A surface Hf atom (bonded to 6 O; 1.7 Å below the adsorbate-free surface's top heavy atom) beside adsorbed atomic O on aminated (001)-oriented monoclinic HfO2 with surface densities of 3.8 nm⁻² for bridging NH2 and 3.8 nm⁻² for bridging OH (surface coverage 0.95 nm⁻²) was studied in PBEsol ΔSCF on r2SCAN+rVV10 geometries (remark: its lab check passed, but had no case like this; the surface is metastable, as it has a lower form; at best metastable, as a reacted form is lower; a bond of the surface opens; less sure for a transition metal in a compound), where its core-level Hf 4f7/2 binding-energy shift (relative to the substrate's own line) equals 0.09 eV.